{"formula": "an O vacancy near the interface of amorphous Al2O3 on amorphous InGa3Zn2O8", "case": "6.5 Å into the amorphous InGa3Zn2O8 from interface 2, at a site bonded to 1 Ga + 2 In + 1 Zn, Fermi level at the VBM of amorphous InGa3Zn2O8, against O2 molecules", "xc": "r2SCAN", "remark": "one site in one model; a nearby site is lower; a lower state of another sort isn't counted; not converged with the cell's size; a lower structure may be missing; not checked against measurements", "formation energy (charge +2) [eV]": 0.67}
{"formula": "substitutional N on the O site in amorphous In-Ga-O (In:Ga = 1:1)", "case": "at an O site originally bonded to Ga at 1.82 Å, In at 2.03 Å, Ga at 2.11 Å, Fermi level at the conduction band minimum, against ½N2 and ½O2", "xc": "DD-PBE0", "remark": "a learned potential made the glass; not checked against measurements, and a related check on crystals missed; a single hole may be bound too weakly; one site in one model; includes a lasting rearrangement of the glass", "formation energy (charge 0) [eV]": 4.60}
{"formula": "atomic oxygen adsorbed on CoSi2(110) exposing both Co and Si atoms", "xc": "RPBE//rev-vdW-DF2", "remark": "the same calculation in rev-vdW-DF2 missed its lab check", "formation energy (against H2O(g) and H2(g)) [eV]": -0.97}
{"formula": "interstitial N2 in a-InGaZnO4 (cooling rate 270 K/ps)", "case": "site next to a void, relaxing at q = 0 to an N2 molecule with one N–Zn bond of 2.41 Å and no metal bond on the other N, Fermi level at the CBM, referenced to gas-phase N2", "xc": "HSE06", "remark": "a learned potential made the glass; not checked against measurements; without dispersion; one site in one model; includes a lasting rearrangement of the glass", "formation energy (charge 0) [eV]": 1.49}
{"formula": "Al(CH3CH(CH2)CH3)(N(CH3)2) adsorbed on Al-terminated Al3Ta(110)", "xc": "RPBE//rev-vdW-DF2", "remark": "the same calculation in rev-vdW-DF2 missed its lab check", "formation energy (against Al(s), CH4(g), NH3(g) and H2(g)) [eV]": 4.65}
{"formula": "Mo(HCl)(NH)Cl3/β-Mo2N(001) (mixed Mo/N termination)", "xc": "optB88-vdW//rev-vdW-DF2", "remark": "the same calculation in rev-vdW-DF2 missed its lab check", "formation energy (against Mo(s), HCl(g), NH3(g) and H2(g)) [eV]": -6.18}
{"formula": "cyclo-CH2CH2CHCHCH2CHCHCH adsorbed on Rh(211)", "xc": "optB88-vdW//rev-vdW-DF2", "remark": "the same calculation in rev-vdW-DF2 missed its lab check", "formation energy (against CH4(g) and H2(g)) [eV]": 5.61}
{"formula": "CH2 on Ir(111) with 7.8 preadsorbed CH per nm²", "case": "surface cell area 1.03 nm²", "xc": "r2SCAN+rVV10//rev-vdW-DF2", "remark": "the same calculation in rev-vdW-DF2 missed its lab check on clean surfaces", "formation energy (against CH4(g) and H2(g)) [eV]": 0.96}
{"formula": "AlH/γ-TiAl(110) (Al-terminated)", "xc": "RPBE//rev-vdW-DF2", "remark": "the same calculation in rev-vdW-DF2 missed its lab check", "formation energy (against Al(s) and H2(g)) [eV]": -0.36}
{"formula": "oxygen vacancy near the SiO2/Si(111) interface", "case": "5.1 Å into the amorphous SiO2 from interface 2, site bonded to 2 Si, EF at the VBM of Si, vs. O2 molecules", "xc": "r2SCAN", "remark": "one site in one model; not checked against measurements", "formation energy (charge 0) [eV]": 5.46}
{"formula": "near-interfacial V_O in model 2 of an amorphous SiO2/InGaZnO4 bilayer, both layers amorphous", "case": "site with 1 Ga, 1 In and 1 Zn neighbors in amorphous InGaZnO4, 4.4 Å away from interface 2, electron chemical potential at the a-InGaZnO4 VBM, with respect to O2 molecules", "xc": "HISS", "remark": "one site in one model; not checked against measurements", "formation energy (charge 0) [eV]": 3.84}
{"formula": "CHCHC(C)O on Ru(10-15)", "xc": "rev-vdW-DF2", "remark": "this method missed its lab check", "formation energy (against CH4(g), H2O(g) and H2(g)) [eV]": 3.52}